[DFT (r2SCAN)] Co segregating to the (21-31) twin boundary of hexagonal close-packed Ru, one solute atom per 0.93 nm² (remark: this method missed its lab check): ΔE_seg for the most stable segregation site, bulk Ru substitutional reference (negative = attractive) = -0.51 eV